[PET-OMAD-S (machine-learned potential)] Nb2S3Se (P-3m1) (remark: doubtful: it includes the strain energy of another functional's geometry): relative energy vs. the P-6m2 ordering with 15% heteroatomic pairs = -1.839 meV per atom